1. low-density amorphous InGaZnO4 (4.75 g/cm³), O atom (bonded to 1 In, 1 Ga and 1 Zn; 3.54 Å from the defect) at interstitial H (charge -1; as H on metal; nearest metals Ga at 1.6 Å, Zn at 2.1 Å, Ga at 3.2 Å, Zn at 3.4 Å and In at 3.7 Å): DFT-r2SCAN (remark: not checked against measurements; a learned potential made the glass; usually not the lowest form at this charge; without the cell's charged background, about 0.2 eV higher per unit of positive charge; with the core hole its sign may differ) initial-state O 1s core-level shift (CLS) from the mean O binding energy in the defect-free film -0.19 eV, initial-state chemical shift of the O 1s XPS binding energy from the same atom's defect-free value -0.03 eV